| Compound | System | Functional | Remark | log10 of the relative uptake rate on Ru(0001) versus AlN at 150 °C | log10 of the relative uptake rate on Ru(0001) versus AlN at 250 °C | log10 of the relative uptake rate on Ru(0001) versus AlN at 350 °C |
|---|---|---|---|---|---|---|
| bare Ru(0001) versus AlN(0001), with NH2 on three in four of the top Al atoms and NH3 on the rest | initial uptake of bis(cyclopentadienyl)ruthenium with no inhibitor, precursor at 10 Pa | transition-state theory on rev-vdW-DF2//r²SCAN+rVV10 (no better than guessing on published processes) | this method missed its lab check on sticking probabilities; first steps on ideal surfaces, not a film's selectivity; this approach missed its lab check on selectivity; uptake on Ru(0001) may be too high | 39.5 | 32.6 | 27.9 |